- elpasolite AlCs2F6K: DFT (r2SCAN) formation energy from the elements -3.46 eV atom⁻¹
- Ba3Lu2O9U (P-3m1, No. 164): r2SCAN + SOC SOC-induced valence-band spin splitting 0.00 meV, valence-band spin-splitting coefficient α 0.00 eV Å, SOC-induced conduction-band spin splitting 0.00 meV, spin-splitting coefficient α for conduction electrons 0.00 eV Å
- CeKO4Ti (P4/nmm, No. 129): r2SCAN+U energy above the convex hull 0.0 meV/atom, theoretical density 4.91 g/cm3
- Co3CuHf8 (C222, No. 21): DFT (r2SCAN) shortest Hf–Co bond length 2.64 angstrom, shortest Hf–Cu bond length 2.71 angstrom